formula  case  theory  remark  relative change in lattice parameter c on relaxing the cell [%]  in-plane lattice strain (⊥ c) on relaxing the cell [%]  linear lattice strain per unit dopant concentration [Å³]  calculated strain-only band gap change ΔE_g on doping [eV]
P63mc 4H-SiC with 1.56% substitution of C by S (7.6×10²⁰ cm⁻³)  periodic array of neutral dopants, site beside 4 Si (hexagonal), at the undoped r2SCAN lattice, site symmetry m  DFT-r2SCAN  not checked against measurements; another form is close in energy, and other methods may prefer it  0.266  0.292  3.75  0.002